Ni3Fe (R-3m), +1% biaxial strain in the (0001) plane | PBE | DOS within ~0.2 eV of EF: 1.195 states/eV per atom | mean carrier speed at the Fermi energy: 2.710 10⁵ m/s | spin polarisation near the Fermi level: -68.43 % | largest local magnetic moment (spin contribution): 2.501 Bohr magnetons [lab value: unstrained Fe0.25Ni0.75 (Pm-3m): ordered moment = 3.1 μB (single crystal, for Fe, 300 K, atomically ordered, neutron scattering)]
Cr3 Mo3 Si2 (R32, no. 155), uniaxial ε_[0001] = +3%, ε⊥ = 0 | PBEsol | DOS within ~0.2 eV of EF: 0.666 states/eV per atom | E(ε) − E(0): 14.27 meV atom⁻¹ | uniaxial tensile stress (negative in compression): 11.97 GPa
C2 Hf1 Nb1 (P4/mmm, no. 123), +3% biaxial strain parallel to (001) | PBE | DOS within ~0.2 eV of EF: 0.301 states/eV per atom | mean carrier speed at the Fermi energy: 7.076 10⁵ m/s | E(ε) − E(0): 39.43 meV atom⁻¹ | direction-averaged in-plane stress σip (positive for tension): 16.46 GPa
SiGe (P63/mmc) | WC | DOS within ~0.2 eV of EF: 0.373 states/eV per atom | mean carrier speed at the Fermi energy: 11.11 10⁵ m/s
AgCu2Al (R-3m), at 4 GPa | optB88-vdW | DOS within ~0.2 eV of EF: 0.267 states/eV per atom
RhCo (P-6m2), +2.4% biaxial strain in the (10-10) plane | PBEsol | DOS within ~0.2 eV of EF: 1.155 states/eV per atom | mean carrier speed at the Fermi energy: 3.482 10⁵ m/s | spin polarisation near the Fermi level: -16.98 % | largest local magnetic moment (spin contribution): 1.946 Bohr magnetons | E(ε) − E(0): 19.30 meV atom⁻¹ | direction-averaged in-plane stress σip (positive for tension): 10.24 GPa
2H-niobium disulfide, under 0.5 GPa | LDA | DOS within ~0.2 eV of EF: 0.862 states/eV per atom
CoSe (P63/mmc) | LDA | DOS within ~0.2 eV of EF: 0.938 states/eV per atom | mean carrier speed at the Fermi energy: 3.602 10⁵ m/s
Mo1 N2 Ru2 Zr1 (P4mm, no. 99), under 6 GPa | LDA | DOS within ~0.2 eV of EF: 0.762 states/eV per atom
ω-Zr (P6/mmm) | r2SCAN | DOS within ~0.2 eV of EF: 0.912 states/eV per atom | mean carrier speed at the Fermi energy: 3.363 10⁵ m/s
Re1 Se2 Sn1 Te2 (Pm, no. 6), under 3 GPa | r2SCAN+rVV10 | DOS within ~0.2 eV of EF: 0.412 states/eV per atom
Fe1 S4 Ta1 (P-6m2, no. 187), +3% biaxial strain parallel to (0001) | PBE+D3(BJ) | DOS within ~0.2 eV of EF: 0.678 states/eV per atom | spin polarisation near the Fermi level: -21.29 % | largest local magnetic moment (spin contribution): 1.644 Bohr magnetons | E(ε) − E(0): 19.31 meV atom⁻¹ | direction-averaged in-plane stress σip (positive for tension): 5.655 GPa
FeNi7 (C2/m) | PBEsol | DOS within ~0.2 eV of EF: 1.247 states/eV per atom | spin polarisation near the Fermi level: -73.13 % | largest local magnetic moment (spin contribution): 2.733 Bohr magnetons
Ag1 Al2 Ti1 (R3m, no. 160) | LDA | DOS within ~0.2 eV of EF: 0.686 states/eV per atom | mean carrier speed at the Fermi energy: 2.923 10⁵ m/s
Ni1 Ru2 (C2/m, no. 12), -0.5% biaxial strain parallel to (001) | PBEsol | DOS within ~0.2 eV of EF: 1.184 states/eV per atom | E(ε) − E(0): 1.029 meV atom⁻¹ | direction-averaged in-plane stress σip (positive for tension): -2.494 GPa
Fe2PtPd3Ni2 (Amm2), on the lattice of Fe2CoPd3Ni2 | PBE | DOS within ~0.2 eV of EF: 0.789 states/eV per atom | spin polarisation near the Fermi level: -60.42 % | largest local magnetic moment (spin contribution): 3.069 Bohr magnetons
silicon-II | PBEsol | DOS within ~0.2 eV of EF: 0.357 states/eV per atom | mean carrier speed at the Fermi energy: 12.52 10⁵ m/s
S4 Ta1 W1, nanosheet | PBEsol | DOS within ~0.2 eV of EF: 0.411 states/eV per atom
Lu1 Mg2 (P6_3/mmc, no. 194) | TPSS | DOS within ~0.2 eV of EF: 0.916 states/eV per atom
fcc lithium, +3% biaxial strain parallel to (111) | PW91 | DOS within ~0.2 eV of EF: 0.498 states/eV per atom | mean carrier speed at the Fermi energy: 8.040 10⁵ m/s | E(ε) − E(0): 3.660 meV atom⁻¹ | direction-averaged in-plane stress σip (positive for tension): 0.888 GPa
Hf3 P2 S3 (P-62m, no. 189), +3.6% [11-20] uniaxial strain | PBE | DOS within ~0.2 eV of EF: 0.141 states/eV per atom
Co2BeGa (Fm-3m), on the lattice of Co2MnGa | MS2 (remark: doubtful) | DOS within ~0.2 eV of EF: 0.354 states/eV per atom
RuZrN2 (P-6m2) | WC | DOS within ~0.2 eV of EF: 0.680 states/eV per atom | mean carrier speed at the Fermi energy: 2.791 10⁵ m/s
Nb1 S6 Sn2 (P-3m1, no. 164) | LDA (VWN) | DOS within ~0.2 eV of EF: 0.274 states/eV per atom
Fe5Co4Pt (P4/mmm) | PBEsol | DOS within ~0.2 eV of EF: 0.769 states/eV per atom | spin polarisation near the Fermi level: -61.13 % | largest local magnetic moment (spin contribution): 2.819 Bohr magnetons
silicon carbide (SiC) (P3m1, no. 156) | GFN1-xTB (tight binding) | DOS within ~0.2 eV of EF: 0.251 states/eV per atom
As1 Pd1 Si1 (F-43m, no. 216) | LDA | DOS within ~0.2 eV of EF: 0.523 states/eV per atom | mean carrier speed at the Fermi energy: 6.885 10⁵ m/s
Al2 Bi1 P1 (R3m, no. 160) | PBE (remark: doubtful) | DOS within ~0.2 eV of EF: 0.045 states/eV per atom
Ag1 Fe1 Li1 Te2 (C2/m, no. 12), under 6 GPa | LDA (remark: not the ground state) | DOS within ~0.2 eV of EF: 0.994 states/eV per atom | spin polarisation near the Fermi level: -66.85 % | largest local magnetic moment (spin contribution): 2.568 Bohr magnetons
RbLaAl2Ge2 (Pmm2), on the lattice of CsLaAl2Ge2 | PBE | DOS within ~0.2 eV of EF: 0.512 states/eV per atom
MgAlCH (P4/mmm, no. 123) | PBE | DOS within ~0.2 eV of EF: 0.106 states/eV per atom
D022 niobium trialuminide, +3.6% [001] uniaxial strain | revPBE | DOS within ~0.2 eV of EF: 0.144 states/eV per atom